1. hexagonal Hf₆NiAl₂ (space group P-62m, no. 189): r²SCAN E_form -0.37 eV per atom
2. KLi2MnBr6 (space group P-1): HSE06 calculated Eg 1.31 eV
3. orthorhombic Rb₂AgAsS₄ (space group Fddd, no. 70): r²SCAN with spin–orbit coupling SOC-corrected r2SCAN band gap 1.87 eV
4. tetragonal Hf₂ZrRh (space group P4/mmm, no. 123): r²SCAN (remark: metallic, and in good metals electrons carry most of the heat) electronic thermal conductivity from the Wiedemann–Franz law at 300 K 15 W/m·K, Pugh's ductility index (B/G) 2.38, vl 4.18 km/s, vt 2.17 km/s, average speed of sound 2.42 km/s, θ_Debye 267 K, κph,min 0.65 W/m·K